Formula; Space group; Case; Theory; Remark; Result
an O vacancy with added 2 H near the interface of amorphous Al2O3 on amorphous InGaZnO4; -; 2.0 Å into the amorphous Al2O3 from interface 1; HISS; "one site in one model; the passivant doesn't stay bonded at the defect; includes a wider rearrangement of the stack; an unsure charge correction; its depth differs with its charge; the same calculation in HSE06 missed its lab check"; transition level above valence band of amorphous InGaZnO4 (+4/+2) 3.31 eV
electron-impact cracking of Rh(CO)2 gas to Rh(CO)⁺ + CO + 2e⁻; -; -; PBE0-D3(BJ)//ωB97X-D3(BJ); not checked against measurements; thermochemical threshold energy at 0 K 9.45 eV
Mo native oxide, modeled as a-MoO3 with 4.1 OH/nm²; -; "reaction AcOH → OAc* + H* (by O-H scission; AcOH = acetic acid), surface cell area 1.46 nm²"; r2SCAN+rVV10; "this method missed its lab check on barriers; a lower path may exist; one patch of a glass that a learned potential made"; "activation barrier (from the adsorbed state) 0.68 eV; transition-state energy (relative to the separated reactants) -0.49 eV"
Ta adatom on a free-standing 1H-MoTe2 monolayer containing a single top-layer Te vacancy; -; adsorbed from below; r2SCAN+rVV10; this method missed its lab check; height above the sheet's mid-plane -1.22 Å
aqueous [Ge(C3H2O4)2(H2O)2]; -; "octahedral, singlet, ligand bound by 4 carboxyl O; ligand, in any protonation state: malonate"; B3LYP-D4/C-PCM with 12 explicit outer waters; -; "mean bond length from Ge to the ligand's carboxyl O 1.887 Å; mean bond length from Ge to water 1.913 Å; number of hydrogen bonds donated to the outer waters 4; number of hydrogen bonds accepted from the outer waters 6"
NiSi; Pnma, orthorhombic; point defect Mg_Ni; r²SCAN; not checked against measurements; "formation energy relative to that of Mg's most stable site (extreme Ni-rich limit, where a native defect costs no energy) 3.58 eV; formation energy relative to that of Mg's most stable site (extreme Si-rich limit, where a native defect costs no energy) 0.00 eV; formation energy relative to that of Mg's most stable site (chemical potentials midway between their two extremes) 1.48 eV"
gas-phase reaction Ru(C2Me2)(CO)4 → Ru(C2Me2)(CO)3 + CO; -; C2Me2: 2-butyne; PBE0-D3(BJ); this method missed its lab check; "bond dissociation enthalpy at 298 K 92.1 kJ/mol; reaction entropy at 298 K and 1 bar 160 J/(mol K)"
gaseous CHClI2; -; name: chlorodiiodomethane; ωB97X-D3(BJ); -; "zero-point energy 0.502 eV; lowest harmonic wavenumber 119 cm-1; highest harmonic wavenumber 3213 cm-1"
gaseous Te(iPr)⁻; -; singlet, anion of: isopropyltellurium; ωB97X-D3(BJ); -; zero-point energy 2.535 eV
one Sb atom on suspended single-layer 1H-MoSe2 containing one Mo vacancy; -; at the site where it adsorbs; r2SCAN+rVV10; -; "Bader charge of Sb 0.86 e; Hirshfeld moment of Sb 0.06 μB; net spin moment 3 μB; shortest Sb-Se distance 2.55 Å"
clean NiAl(110); -; "surface Al atom (bonded to 6 Ni and 4 Al, and to N of the adsorbate; 0.1 Å above the adsorbate-free surface's top heavy atom; one of 2 alike) beside intact adsorbed NH, surface coverage 1.08 nm⁻²"; RPBE ΔSCF on r2SCAN+rVV10 geometries; "its lab check passed, but had no case like this; its calibration, in a metal, may not carry over"; core-level Al 2p3/2 binding energy (from the Fermi level, calibrated to one measured line) 72.63 eV
amorphous SiO2 with 4.1 OH groups/nm²; -; In atom (bonded to 3 O of the surface) of the adsorbed product of the step O-H* + (O)2InMe* → (O)3In* + CH4 (earlier: InMe3 binds at O-H and loses Me as CH4, then the grafted group loses Me as CH4 to another O-H), surface coverage 0.69 nm⁻²; r2SCAN ΔSCF on r2SCAN+rVV10 geometries; "not checked against measurements; one small patch, and a learned potential made the glass; the surface is metastable, as it has a lower form; the product may have lower forms"; "core-level In 3d5/2 binding-energy shift (relative to In bonded to 3 C in gaseous InMe3) 1.80 eV; initial-state part of the In 3d5/2 shift (relative to In bonded to 3 C in gaseous InMe3) 2.21 eV; final-state (screening) part of the In 3d5/2 shift (relative to In bonded to 3 C in gaseous InMe3) -0.41 eV"
AlN(10-10), with one NH2 on each top Al and one H on each top N; -; "gain peak (mostly the C-H stretch of CH2 bonded to C and N; the lower in wavenumber of 2 such) in the infrared difference spectrum (after less before, reacting groups only, field normal to the surface, 20 cm-1 line width) of the step N-H* + Hf(NEtMe)4 → N-Hf(NEtMe)3* + HNEtMe, 0.9 nm² cell"; r2SCAN+rVV10; "noisy force constants; the product may have lower forms"; harmonic wavenumber 2907 cm-1
Al(CH3)3(ads) + Ti(CH3)Cl3(ads) → Al(CH3)3Cl(ads) + Ti(CH3)Cl2(ads) on Al-terminated γ-TiAl(110); -; -; rev-vdW-DF2; "this method missed its lab check; close to its periodic image, so may depend on the cell's size; only an estimate, as no saddle converged; further bonds break past the saddle"; activation barrier from the separately adsorbed reactants 1.26 eV
substrate-free Hf0.5Zr0.5O2 film with a thickness of 8 cation layers, cut parallel to the (011) plane of the polar Pca21 crystal; -; polar axis: c, cation order: alternating Hf/Zr planes, cell: 1×2 (75 Å²), positive face: 1 F⁻ added per cell, negative face: 1 O replaced with F per cell; one-shot HSE06 on r2SCAN+rVV10 orbitals and geometries; "not checked against measurements; includes the effect of the field from its faces' net charge; rough, as the bare film leaves this phase"; energy change from the bare film (per pair of charges put on the faces, taking up HF and giving off H2O, negative if favorable) -0.866 eV
amorphous Ga-Zn-O with Ga:Zn = 1:5; -; "Zn atom (bonded to 4 O; 2.30 Å from the defect) at interstitial H (charge +1; as a hydroxyl; nearest metals Zn at 2.3 Å, Zn at 2.4 Å, Zn at 2.5 Å, Zn at 2.7 Å and Zn at 3.0 Å)"; r²SCAN; "such values missed their lab check; a learned potential made the glass"; "quadrupole coupling C_Q of ⁶⁷Zn -27.7 MHz; field-gradient asymmetry η 0.76"